DFT results

aluminium nitride, sulfur–vacancy complex (S_{N}–V_{Al}), charge +1, spin 3/2, about Cs symmetry, nucleus: Al with 4 N at 1.88 to 1.90 Å, 1.88 Å from the atom with the most spin; PBEsol on HSE06 geometries (remark: the ground state is unsure); ²⁷Al quadrupolar coupling constant: 3.36 MHz; site spin magnetisation (Voronoi-cell integration): -0.002 electrons